Q: What does HSE06 on r²SCAN+rVV10 geometries give for perovskite SrTiO3 ((001) film clamped to the lattice of SrRuO3, space group Cc) (remark: not checked against measurements; its symmetry isn't settled)?
A: The calculated band gap is 3.52 eV.

Task: estimate the HSE06 on r²SCAN+rVV10 geometries result for perovskite-phase SrZrO3 (coherent (001) layer, biaxial misfit strain u_m = +1%, Pnma phase) (remark: not checked against measurements).
Answer: calculated band gap 5.33 eV

Task: estimate the r²SCAN+rVV10 result for antipolar orthorhombic (Pbca) ZrO2 with Ca on 9.38% of the cation sites and compensating vacancies on 4.69% of the O sites (stress-free, one quasi-random Zr29Ca3O61 cell) (remark: not checked against measurements).
Answer: calculated band gap (counting any defect levels) 4.19 eV

Task: estimate the HSE06 on r²SCAN+rVV10 geometries result for cerium-doped Hf0.5Zr0.5O2 in the polar Pca2_1 phase, Ce on 6.25% of cation sites (film constrained in plane to the (111) net of the polar phase, biaxially strained by -2%, own lowest-energy orientation, alloy modeled by one Hf15Zr15Ce2O64 SQS) (remark: not checked against measurements).
Answer: calculated band gap (counting any defect levels) 4.09 eV

Task: estimate the GGA-PBEsol result for polar orthorhombic (Pca21) HfO2 with Y on 6.25% of the cation sites and Nb on 6.25% of the cation sites ((001) film at 0% biaxial strain, one quasi-random Hf28Y2Nb2O64 cell) (remark: not checked against measurements).
Answer: calculated band gap (counting any defect levels) 3.13 eV

Task: estimate the HSE06 on r²SCAN+rVV10 geometries result for Ga-doped wurtzite AlN with Ga on 16.7% of cation sites (stress-free, one Al40Ga8N48 SQS, homogeneous ferroelectric reversal along the path through the layered-hexagonal nonpolar reference).
Answer: calculated band gap (at the transition state) 4.32 eV

Task: estimate the GGA-PBEsol result for Lu-doped wurtzite GaN with Lu on 16.7% of cation sites ((0001) film, ε_xx = ε_yy = -1%, single SQS cell (Ga40Lu8N48)) (remark: the same calculation in HSE06 missed its lab check).
Answer: calculated band gap (counting any defect levels) 2.10 eV

Q: What does HSE06 on r²SCAN+rVV10 geometries give for P42/nmc-phase ZrO2 whose cation sites are 6.25% Sr and whose O sites are 3.12% vacant, the vacancies compensating the dopant (film constrained in plane to the (001) net of the polar phase, biaxially strained by -2%, own lowest-energy orientation, alloy modeled by one Zr30Sr2O62 SQS) (remark: not checked against measurements)?
A: The calculated band gap (counting any defect levels) is 5.64 eV.